1. Sr₃Au₃Si (C2/m, #12): DFT (r2SCAN) (ρλ)_max (worst transport axis) 85.2 ×10⁻¹⁶ Ω m²
2. V5MoFe4 (P4/mmm): DFT (r2SCAN) (ρλ)_max (worst transport axis) 17.2 ×10⁻¹⁶ Ω m², transport spin polarization P_t 8 %
3. Hf₄Cu₂Zn₅ (P2/m, #10): DFT (r2SCAN) (ρλ)_max (worst transport axis) 28.0 ×10⁻¹⁶ Ω m²
4. Ti₂VB₆ (P6/mmm, #191): DFT (r2SCAN) (ρλ)_max (worst transport axis) 10.2 ×10⁻¹⁶ Ω m²
5. YMg9Zn3 (C2/m): DFT (r2SCAN) (ρλ)_max (worst transport axis) 22.7 ×10⁻¹⁶ Ω m²
6. Ti4ZnSnC2 (P-6m2): DFT (r2SCAN) (ρλ)_max (worst transport axis) 116 ×10⁻¹⁶ Ω m²
7. CsTl₅Bi₂ (Immm, #71): r2SCAN+rVV10 (ρλ)_max (worst transport axis) 34.2 ×10⁻¹⁶ Ω m²
8. Ba₃Au₄Zn₂ (C2/m, #12): DFT (r2SCAN) (ρλ)_max (worst transport axis) 21.0 ×10⁻¹⁶ Ω m²
9. YAu11In (C2/m): DFT (r2SCAN) (ρλ)_max (worst transport axis) 19.9 ×10⁻¹⁶ Ω m²
10. ScZrZn₂Ga₂ (P3̄m1, #164): DFT (r2SCAN) (ρλ)_max (worst transport axis) 26.0 ×10⁻¹⁶ Ω m²
11. V₃AsN (Cmcm, #63): DFT (r2SCAN) (ρλ)_max (worst transport axis) 17.1 ×10⁻¹⁶ Ω m²
12. Mg₅Cu₆Zn (Immm, #71): DFT (r2SCAN) (ρλ)_max (worst transport axis) 12.4 ×10⁻¹⁶ Ω m²
13. MgPdIn (I4mm, #107): DFT (r2SCAN) (ρλ)_max (worst transport axis) 17.8 ×10⁻¹⁶ Ω m²
14. NbIrP (P6̄2m, #189): DFT (r2SCAN) (ρλ)_max (worst transport axis) 33.4 ×10⁻¹⁶ Ω m²
15. Mg₃Rh₃CuZn₂ (P6̄2m, #189): DFT (r2SCAN) (ρλ)_max (worst transport axis) 18.0 ×10⁻¹⁶ Ω m²
16. Ti₃Zn₄ (R3̄, #148): DFT (r2SCAN) (ρλ)_max (worst transport axis) 29.3 ×10⁻¹⁶ Ω m²
17. La₂Pd₄Ge₃Si (P4̄m2, #115): DFT (r2SCAN) (ρλ)_max (worst transport axis) 26.8 ×10⁻¹⁶ Ω m²
18. NbIr₃ (P6₃/mmc, #194): DFT (r2SCAN) (ρλ)_max (worst transport axis) 14.8 ×10⁻¹⁶ Ω m²
19. FeRhS₄ (P2₁/c, #14): DFT (r2SCAN) (ρλ)_max (worst transport axis) 24.0 ×10⁻¹⁶ Ω m², transport spin polarization P_t 76 %
20. Ca₃Ga₁₁ (Immm, #71): DFT (r2SCAN) (ρλ)_max (worst transport axis) 21.2 ×10⁻¹⁶ Ω m²
21. GdOs2CP (Cmcm): DFT (r2SCAN) (ρλ)_max (worst transport axis) 44.1 ×10⁻¹⁶ Ω m²
22. La₆Ir₃Se (P2₁/m, #11): DFT (r2SCAN) (ρλ)_max (worst transport axis) 56.4 ×10⁻¹⁶ Ω m²
23. Cr4P3 (C2/m): DFT (r2SCAN) (ρλ)_max (worst transport axis) 47.2 ×10⁻¹⁶ Ω m²
24. HfZrPd (P4/nmm, #129): DFT (r2SCAN) (ρλ)_max (worst transport axis) 15.9 ×10⁻¹⁶ Ω m²
25. Ti2Rh5P (Pbam): DFT (r2SCAN) (ρλ)_max (worst transport axis) 233 ×10⁻¹⁶ Ω m²
26. LaRh₂GeBi (P4/nmm, #129): DFT (r2SCAN) (ρλ)_max (worst transport axis) 90.1 ×10⁻¹⁶ Ω m²
27. MnCuAu₅ (P4/mmm, #123): DFT (r2SCAN) (ρλ)_max (worst transport axis) 37.9 ×10⁻¹⁶ Ω m²
28. PdAu (C2/m, #12): DFT (r2SCAN) (ρλ)_max (worst transport axis) 13.9 ×10⁻¹⁶ Ω m²
29. CaYRhGa (Amm2, #38): DFT (r2SCAN) (ρλ)_max (worst transport axis) 19.1 ×10⁻¹⁶ Ω m²
30. LaMg₂Al₉ (R3̄m, #166): DFT (r2SCAN) (ρλ)_max (worst transport axis) 12.5 ×10⁻¹⁶ Ω m²
31. Sr₄Ni (Cmce, #64): r2SCAN+rVV10 (ρλ)_max (worst transport axis) 60.2 ×10⁻¹⁶ Ω m²
32. Sc4MgRu5 (P4/mmm): DFT (r2SCAN) (ρλ)_max (worst transport axis) 15.2 ×10⁻¹⁶ Ω m²